Computed values

1. scheelite lutetium orthoniobate [I41/a], +1% biaxial strain parallel to (001): DFT (r2SCAN) V/N 12.0 Å3/atom
2. AgAu [Pmma]: PET-OMAD-S (machine-learned potential) V/N 16.8 Å3/atom